Calculated properties

The (101) surface plane of ScNiSi (Pnma, no. 62) was studied in RPBE (remark: on (101), next to Sc and Si), where its dissociative adsorption barrier of gas-phase N2 (RPBE) equals 1.04 eV, its dissociation barrier of adsorbed N2 (RPBE) equals 1.37 eV and its transition-state energy ETS for dissociative adsorption of N2 with the RPBE functional equals 1.04 eV.
Within RPBE, the (110) surface plane of YNi4Si (Cmmm, no. 65) (remark: on the YNi side of (110), nearest to Ni) is found to have a dissociative adsorption barrier of gas-phase N2 (RPBE) of 0.37 eV, a dissociation barrier of adsorbed N2 (RPBE) of 1.41 eV, a transition-state energy ETS for dissociative adsorption of N2 with the RPBE functional of 0.37 eV and a RPBE dissociative adsorption energy of N2 (adjacent fragments) of -0.24 eV.
The (010) surface plane of ScCo2RuB2 (Cmmm, no. 65) was studied in RPBE (remark: on the ScRu side of (010), next to Ru and Sc), where its dissociative adsorption barrier of gas-phase N2 (RPBE) equals 0.65 eV, its dissociation barrier of adsorbed N2 (RPBE) equals 1.84 eV, its transition-state energy ETS for dissociative adsorption of N2 with the RPBE functional equals 0.65 eV and its RPBE dissociative adsorption energy of N2 (adjacent fragments) equals -0.33 eV.
The (010) surface plane of La2NiCu2 (Cmcm, no. 63) was studied in RPBE (remark: on (010), next to La and Ni), where its dissociative adsorption barrier of gas-phase N2 (RPBE) equals 0.14 eV, its dissociation barrier of adsorbed N2 (RPBE) equals 1.03 eV, its transition-state energy ETS for dissociative adsorption of N2 with the RPBE functional equals 0.14 eV and its RPBE dissociative adsorption energy of N2 (adjacent fragments) equals -1.66 eV.
The (100) surface plane of CaGdTl2 (P4/mmm, no. 123) was studied in RPBE (remark: on the GdTl side of (100), next to Gd and Tl), where its dissociative adsorption barrier of gas-phase N2 (RPBE) equals 0.26 eV.